We ran HSE06 on r2SCAN geometries on a Zn atom (bonded to 4 O; 3.96 Å from the defect) at an O vacancy (charge 0; the missing O was bonded to 1 In, 1 Ga and 1 Zn; nearest metals Ga at 1.7 Å, Zn at 1.8 Å, In at 2.4 Å, Zn at 3.2 Å and In at 3.4 Å) in a-InGaZnO4 (remark: such values missed their lab check; a learned potential made the glass) and found that its ⁶⁷Zn C_Q is -23.4 MHz.